{"formula": "Sn2Ge2SeS5", "sg": "No. 4", "xc": "r2SCAN-L", "remark": "doubtful: it includes the strain energy of another functional's geometry", "SnGeSe3–SnGeS3 mixing energy (P21/c endmembers as reference) [meV/atom]": 4.012}